Simulation summary

1. a-In–Ga–Zn–O with cation ratio In:Ga:Zn = 5:1:6, Zn atom (neighbours O at 1.86, 1.92, 1.98 and 2.29 Å; nearest metal Zn at 2.70 Å; 2.68 Å from the defect) at an O vacancy (charge +2; the missing O was bonded to 1 In and 2 Zn; nearest metals In at 2.2 Å, Zn at 2.7 Å, Zn at 2.8 Å, Zn at 2.8 Å and Zn at 3.0 Å): r2SCAN (remark: such values missed their lab check; a learned potential made the glass; includes a lasting rearrangement of the glass; the sign means little, as η is near 1) C_Q(⁶⁷Zn) 35.3 MHz, EFG asymmetry parameter η 0.86
2. reaction SiH2Cl2* → SiHCl2* + H* on Si-terminated Mo3Si(110) precovered with 3.0 CO per nm², simulation cell of 1.35 nm² in the surface plane: RPBE//rev-vdW-DF2 (remark: an adsorbed state may be short-lived; it may split as it lands) E_TS − E_IS, with the adsorbed reactant as initial state 0.19 eV
3. gas-phase reaction Si(CH3)2(N(CH3)2)2 + SiCl(OSiH3)3 → SiCl(CH3)2(N(CH3)2) + Si(OSiH3)3(N(CH3)2), second reactant: a molecular model of a chloride; surface modeled: silica: transition-state theory with Eckart tunneling on PW6B95-D3(BJ)//ωB97X-D3(BJ) (remark: not checked against measurements; part of the path wasn't followed, so the barrier may be higher) log10 of the high-pressure-limit rate constant (cm³ molecule⁻¹ s⁻¹) at 100 °C -29.9, log10 of the high-pressure-limit rate constant (cm³ molecule⁻¹ s⁻¹) at 200 °C -27.3, log10 of the high-pressure-limit rate constant (cm³ molecule⁻¹ s⁻¹) at 300 °C -25.6, log10 of the high-pressure-limit rate constant (cm³ molecule⁻¹ s⁻¹) at 400 °C -24.3
4. cleavage of the boron–nitrogen bond of B(NH2)(OH)-NHB(NH2)2, a cluster model of BN, by water in aqueous solution, microsolvated by 3 additional waters, in pure water, associative channel: ωB97M-V/SMD//B3LYP-D4 (remark: this method missed its lab check) ΔG‡ at 25 °C (maximum rise in G from the reactants or any prior minimum) 85.9 kJ/mol, log10 of the per-bond transition state theory rate in s⁻¹ at 25 °C in pure H2O -2.3
5. gaseous NbO(OH)(OiPr)2, name: hydroxodiisopropoxooxoniobium: G0W0@ωB97X-D3(BJ)//ωB97X-D3(BJ) (remark: not checked against measurements) E_B of occupied level 13 (numbered from the HOMO, degenerate levels grouped) 15.7 eV, E_B of occupied level 14 (numbered from the HOMO, degenerate levels grouped) 16.4 eV, E_B of occupied level 15 (numbered from the HOMO, degenerate levels grouped) 16.8 eV, E_B of occupied level 16 (numbered from the HOMO, degenerate levels grouped) 19.4 eV, E_B of occupied level 17 (numbered from the HOMO, degenerate levels grouped) 19.5 eV, E_B of occupied level 18 (numbered from the HOMO, degenerate levels grouped) 22.6 eV
6. isolated Sn adatom on single-layer MoTe2: rev-vdW-DF2 (remark: the same calculation in r2SCAN+rVV10 missed its lab check on barriers; relaxed in another spin state, of nearly the same energy; assumes that the spin changes freely along the path; functionals disagree on its spin) lowest hopping diffusion barrier 0.101 eV
7. a shorted capacitor of polar (Pca21) Hf0.5Zr0.5O2 (111) between Ru(0001) electrodes, 6 cation planes thick, ordered alloy, hcp Ru strained to fit the film, abrupt single-domain model, polarization counted from cubic fluorite, with Zr in place of all the outermost cations at its top interface, polarized toward the top interface: r2SCAN+rVV10 (remark: not checked against measurements) zero-field out-of-plane polarisation of the structure at the film centre, referenced to the cubic fluorite phase 35.4 μC/cm², electric flux density at the center of the film 36.3 μC/cm², relative change in out-of-plane lattice spacing from bulk to film center at the same in-plane lattice 0.0 %, mean out-of-plane polar cation–anion off-centring in the bulk material 0.17 Å
8. cobalt disilicide in No. 225, random distribution of interstitial carbon, 5.8 per 100 host sites, initial site from a DFT search: PBEsol (remark: the interstitials may not be on their most stable site) RMS atomic displacement from lattice sites 0.20 Å, largest principal strain against the perfect crystal at equal volume, in any cell, uncertain by up to 2 points 1.9 %, mean number of silicon neighbours around an interstitial 2.1, mean number of cobalt neighbours around an interstitial 2
9. amorphous indium zinc oxide with an atomic In:Zn ratio of 1:5, Zn atom (bonded to 4 O; 2.51 Å from the defect) at interstitial H (charge -1; as a hydroxyl; nearest metals Zn at 2.5 Å, Zn at 2.5 Å, Zn at 2.6 Å, Zn at 2.7 Å and In at 2.9 Å): r2SCAN (remark: not checked against measurements; a learned potential made the glass; it may ionize in a larger cell; metals trap two of the electrons, and in HSE06 such forms are almost never as stable as charge +1; includes a lasting rearrangement of the glass; without the cell's charged background, about 0.2 eV higher per unit of positive charge; with the core hole its sign may differ) ΔE_B(Zn 1s, initial state) with respect to the pristine-film Zn average 0.34 eV, initial-state contribution to the Zn 1s binding energy shift, referenced to the same atom with no defect present 0.37 eV
10. monoclinic zirconium oxide in No. 14, pair made of La substituting for Zr and Y substituting for Zr, charge -1, spin 1/2, about C1 symmetry, nucleus: Y with 7 O at 2.16 to 2.48 Å, part of the defect, 2.17 Å from the atom with the most spin: r2SCAN on HSE06 geometries (remark: this charge is never the stable one; the isotropic part lacks core polarization) ⁸⁹Y isotropic hyperfine coupling constant 6.46 MHz, anisotropic ⁸⁹Y hyperfine parameter b (A∥ = a + 2b) -0.53 MHz
11. Nb in place of one Ru atom 4.2 Å below the Ru(0001) surface: RPBE on rescaled rev-vdW-DF2 geometries (remark: the same calculation in rev-vdW-DF2 missed its lab check on pure metals) substitutional formation energy E_form (Nb supplied by solid niobium, Ru removed to solid ruthenium) -0.49 eV
12. protonolysis reaction MoO2BrF(g) + HF(g) → MoO2F2(g) + HBr(g): transition-state theory with Eckart tunneling on CCSD(T)//ωB97X-D3(BJ) (remark: the same calculation in ωB97M-V missed its lab check on rates; its basis overbinds saddles with such heavy atoms, so the barrier is probably too low) log10 of the high-pressure-limit rate constant (cm³ molecule⁻¹ s⁻¹) at 100 °C -20.0, log10 of the high-pressure-limit rate constant (cm³ molecule⁻¹ s⁻¹) at 200 °C -18.6, log10 of the high-pressure-limit rate constant (cm³ molecule⁻¹ s⁻¹) at 300 °C -17.6, log10 of the high-pressure-limit rate constant (cm³ molecule⁻¹ s⁻¹) at 400 °C -16.9